r2SCAN gives an O atom (bonded to 3 In and 1 Zn; to 2 In and 1 Zn without the defect; 3.92 Å from the defect) at an O vacancy holding one H (charge -1; as H on metal; the missing O was bonded to 3 In and 1 Ga; nearest metals Ga at 1.9 Å, In at 2.6 Å, In at 2.7 Å, In at 3.1 Å and Ga at 3.2 Å) in amorphous InGaZnO4 of low density (5.53 g/cm³) (remark: such values missed their lab check; a learned potential made the glass; metals trap two of the electrons, and in HSE06 such forms are almost never as stable as charge +1; includes a lasting rearrangement of the glass; the sign means little, as η is near 1) a ¹⁷O quadrupolar coupling constant C_Q of -2.50 MHz and an EFG asymmetry parameter η of 0.94.